Simulation summary

* hcp ruthenium in #194, +1.12% shear strain between [0001] and [1-100]: MACE-MPA-0 (machine-learned potential) energy relative to the unstrained cell 1.026 meV/atom, shear stress 2.108 GPa
* Y-Pb compound Y5Pb3 in #193, +3% biaxial strain in the (10-10) plane, other dimensions held: PET-OMAD-S (machine-learned potential) energy relative to the unstrained cell 19.48 meV/atom, mean in-plane stress, positive in tension 3.410 GPa
* gallium scandium oxide GaSc3O6 in #146, +1% biaxial strain in the (0001) plane: GGA-PBEsol energy relative to the unstrained cell 2.395 meV/atom, mean in-plane stress, positive in tension 3.680 GPa
* NbVN2 in Pmm2, +2.25% biaxial strain in the (001) plane: PET-OMat-S (machine-learned potential) energy relative to the unstrained cell 22.17 meV/atom, mean in-plane stress, positive in tension 15.23 GPa
* Mn-Co-Pt-Pd compound MnCoPt3Pd3 in #115, -1.2% uniaxial strain along [001]: PET-OMat-S (machine-learned potential) energy relative to the unstrained cell 0.714 meV/atom, uniaxial stress, positive in tension -1.312 GPa
* rutile iridium oxide, +2% uniaxial strain along [001]: PET-OMAD-S (machine-learned potential) energy relative to the unstrained cell 6.652 meV/atom, uniaxial stress, positive in tension 9.984 GPa
* PZT 50/50 in #99, -1.2% biaxial strain in the (100) plane: CHGNet 0.3.0 (machine-learned potential) energy relative to the unstrained cell 1.822 meV/atom, mean in-plane stress, positive in tension -1.696 GPa
* Co-Ni-Al compound CoNi7Al8 in #47, +0.5% biaxial strain in the (001) plane: MACE-MPA-0 (machine-learned potential) energy relative to the unstrained cell 0.327 meV/atom, mean in-plane stress, positive in tension 0.884 GPa